r2SCAN+rVV10 gives a C atom (bonded to 3 H and Ga, and to Hf of the surface) of intact adsorbed GaMe3 on clean monoclinic HfO2(-111) slab (at a coverage of 0.76/nm²) a d_min(C–H) of 1.09 Å, a longest C–H bond length of 1.10 Å, a d(C–Ga) of 2.08 Å, a C–Hf bond length to the surface of 2.63 Å and a z − z(top heavy atom of the adsorbate-free surface) of 1.7 Å.
r2SCAN+rVV10 predicts that a C atom (in C5H13O2Si; bonded to 2 H and 2 C) of the adsorbed product of the step Si-H* + Si(nPr)(OMe)3 → Si-Si(nPr)(OMe)2* + MeOH on silicon (100) surface in the 2×1 reconstruction with one hydrogen atom bonded to each dimer atom (at a coverage of 0.85/nm²) (remark: the product may have lower forms) has a d_min(C–H) of 1.09 Å, a longest C–H bond length of 1.10 Å, a shortest C–C bond of 1.52 Å, a d_max(C–C) of 1.53 Å and a z − z(top heavy atom of the adsorbate-free surface) of 3.2 Å.
r2SCAN+rVV10 predicts that a C atom (bonded to 2 H, C and Zn) of intact adsorbed ZnEt2 on clean Mo(110) surface (at a coverage of 0.89/nm²) (remark: at best metastable, as a reacted form is lower) has a d_min(C–H) of 1.09 Å, a longest C–H bond length of 1.10 Å, a C-C bond distance of 1.53 Å, a d(C–Zn) of 1.98 Å and a z − z(top heavy atom of the adsorbate-free surface) of 3.5 Å.
r2SCAN+rVV10 predicts that a C atom (bonded to 2 H, C and Ga; one of 2 alike) of intact adsorbed GaEt3 on clean C54-TiSi2(001) (at a coverage of 0.64/nm²) (remark: the thin slab distorts; the surface is metastable, as it has a lower form; at best metastable, as a reacted form is lower) has a d_min(C–H) of 1.09 Å, a longest C–H bond length of 1.10 Å, a C-C bond distance of 1.53 Å, a d(C–Ga) of 2.01 Å and a z − z(top heavy atom of the adsorbate-free surface) of 3.2 Å.
r2SCAN+rVV10 gives a C atom (bonded to 3 H and C; one of 3 alike) of intact adsorbed AlEt3 on OH-terminated α-quartz SiO2(0001) with 9.7 OH nm⁻² as geminal silanols (at a coverage of 0.70/nm²) a d_min(C–H) of 1.09 Å, a longest C–H bond length of 1.10 Å, a C-C bond distance of 1.53 Å and a z − z(top heavy atom of the adsorbate-free surface) of 2.2 Å.
r2SCAN+rVV10 gives a C atom (bonded to 2 H, N and C; one of 2 alike) of intact adsorbed HNEt2 on clean NiAl(110) (at a coverage of 1.08/nm²) a d_min(C–H) of 1.09 Å, a longest C–H bond length of 1.10 Å, a d(C–N) of 1.48 Å, a C-C bond distance of 1.52 Å and a z − z(top heavy atom of the adsorbate-free surface) of 3.0 Å.
r2SCAN+rVV10 gives a C atom (bonded to 3 H and Al, and to Ru of the surface; C-Al 2.11 Å, C-surface Ru 2.34 Å) of intact adsorbed AlMe3 on clean Ru(0001) surface (at a coverage of 0.99/nm²) (remark: at best metastable, as a reacted form is lower) a d_min(C–H) of 1.09 Å, a longest C–H bond length of 1.12 Å and a z − z(top heavy atom of the adsorbate-free surface) of 2.4 Å.
r2SCAN+rVV10 predicts that a C atom (in C9H24HfN3; bonded to 2 H, N and C; one of 3 alike) of the adsorbed product of the step O-H* + Hf(NEtMe)4 → O-Hf(NEtMe)3* + HNEtMe on hydroxylated (111)-oriented slab of bixbyite In2O3 with 3.4 bridged OH groups per nm² (at a coverage of 0.56/nm²) (remark: the product may have lower forms) has a d_min(C–H) of 1.09 Å, a longest C–H bond length of 1.10 Å, a d(C–N) of 1.47 Å, a C-C bond distance of 1.52 Å and a z − z(top heavy atom of the adsorbate-free surface) of 2.0 Å.
r2SCAN+rVV10 predicts that a C atom (bonded to 3 H and C; one of 2 alike) of intact adsorbed acetylacetone (enol) on clean TiN(100) (at a coverage of 0.86/nm²) has a d_min(C–H) of 1.09 Å, a longest C–H bond length of 1.10 Å, a C-C bond distance of 1.52 Å and a z − z(top heavy atom of the adsorbate-free surface) of 3.1 Å.
r2SCAN+rVV10 gives a C atom (in C4H12HfN2; bonded to 3 H and N; C-N 1.47 Å; one of 3 alike) of the adsorbed product of the step Hf(NMe2)3* → Hf(NMe2)2* + NMe2* (earlier: Hf(NMe2)4 dissociates at its bond to NMe2) on adsorbate-free wurtzite-type ZnO(10-10) (at a coverage of 0.75/nm²) (remark: the product may have lower forms) a d_min(C–H) of 1.09 Å, a longest C–H bond length of 1.10 Å and a z − z(top heavy atom of the adsorbate-free surface) of 2.7 Å.
r2SCAN+rVV10 gives a C atom (bonded to 3 H and C; C-C 1.51 Å) of intact adsorbed acetone on bare W(110) (coverage 0.88 per nm²) a d_min(C–H) of 1.09 Å, a longest C–H bond length of 1.10 Å and a z − z(top heavy atom of the adsorbate-free surface) of 3.2 Å.
r2SCAN+rVV10 gives a C atom (bonded to 3 H and N; one of 6 alike) of intact adsorbed HfCp(NMe2)3 on clean Cu(111) surface (at a coverage of 0.67/nm²) a d_min(C–H) of 1.09 Å, a longest C–H bond length of 1.10 Å, a d(C–N) of 1.46 Å and a z − z(top heavy atom of the adsorbate-free surface) of 2.9 Å.
r2SCAN+rVV10 predicts that a C atom (in C6H18HfN3; bonded to 3 H and N; one of 6 alike) of the adsorbed product of the step N-H* + Hf(NMe2)4 → N-Hf(NMe2)3* + HNMe2 on non-crystalline Si3N4 functionalized with NH2 at 4.3 groups/nm² and NH at 4.3 groups/nm² (at a coverage of 0.86/nm²) (remark: one small patch, and a learned potential made the glass; the surface is metastable, as it has a lower form; the product may have lower forms) has a d_min(C–H) of 1.09 Å, a longest C–H bond length of 1.10 Å, a d(C–N) of 1.45 Å and a z − z(top heavy atom of the adsorbate-free surface) of 3.2 Å.
r2SCAN+rVV10 gives a C atom (bonded to 3 H and N; one of 3 alike) of intact adsorbed NMe3 on clean Rh(111) surface (at a coverage of 1.01/nm²) a d_min(C–H) of 1.09 Å, a longest C–H bond length of 1.10 Å, a d(C–N) of 1.48 Å and a z − z(top heavy atom of the adsorbate-free surface) of 2.9 Å.
r2SCAN+rVV10 gives a C atom (in CH3; bonded to 3 H, and to 2 Ru of the surface) of reacted SiMe3F (split into C2H6FSi (on Ru) and CH3 (on Ru)) on clean RuAl(110) (at a coverage of 1.00/nm²) (remark: other products may be lower) a d_min(C–H) of 1.09 Å, a longest C–H bond length of 1.19 Å, a length of the shortest bond from carbon to surface ruthenium of 2.22 Å, a d_max(C–Ru) to the surface of 2.29 Å and a z − z(top heavy atom of the adsorbate-free surface) of 1.9 Å.
r2SCAN+rVV10 predicts that a C atom (bonded to 3 H and Si; C-Si 1.85 Å) of intact adsorbed trimethyl(pyrrolidino)silane on amorphous Al2O3 with 7.2 OH per nm² (coverage 0.90 per nm²) (remark: one small patch, and a learned potential made the glass; the surface is metastable, as it has a lower form; a bond of the surface opens) has a d_min(C–H) of 1.09 Å, a longest C–H bond length of 1.10 Å and a z − z(top heavy atom of the adsorbate-free surface) of 0.3 Å.
r2SCAN+rVV10 gives a C atom (in C2H5Zn; bonded to 3 H and C) of reacted ZnEt2 (split into C2H5Zn (on Ir) and C2H5 (on Ir)) on Ir(111) with one fcc-bound O atom per four top-layer Ir atoms (2×2 periodicity) (at a coverage of 0.98/nm²) (remark: other products may be lower) a d_min(C–H) of 1.09 Å, a longest C–H bond length of 1.10 Å, a C-C bond distance of 1.53 Å and a z − z(top heavy atom of the adsorbate-free surface) of 2.5 Å.
r2SCAN+rVV10 predicts that a C atom (in C2H3O2; bonded to 3 H and C) of reacted acetic acid (split into C2H3O2 (on In and Zn) and H (on O)) on bare a-InGaZnO4 (at a coverage of 0.86/nm²) (remark: one small patch, and a learned potential made the glass; other products may be lower) has a d_min(C–H) of 1.09 Å, a longest C–H bond length of 1.10 Å, a C-C bond distance of 1.50 Å and a z − z(top heavy atom of the adsorbate-free surface) of 1.5 Å.
r2SCAN+rVV10 gives a C atom (in CH3; bonded to 3 H, and to Al of the surface; one of 2 alike) of reacted GaMe3 (split into CH3Ga (on Al and N) and 2 × CH3 (on Al)) on bare AlN(10-10) (coverage 1.08 per nm²) (remark: other products may be lower) a d_min(C–H) of 1.09 Å, a longest C–H bond length of 1.10 Å, a C–Al bond length to the surface of 1.99 Å and a z − z(top heavy atom of the adsorbate-free surface) of 2.1 Å.